DFT results

Q: What does r²SCAN+U give for Na2Mn2FeP3O12 in C2, No. 5?
A: The nearest-neighbour P–O distance is 1.52 Å, the nearest-neighbour Fe–O distance is 1.95 Å, the nearest-neighbour Mn–O distance is 2.03 Å and the nearest-neighbour Na–O distance is 2.29 Å.